DFT results

Crystal	Space group	Method	Remark	Surface-to-bulk band gap ratio (semilocal DFT) [%]
MgZnBe2Te4	Pc	derived from a search for surface states (r2SCAN)	may differ on a face or cut of like energy	96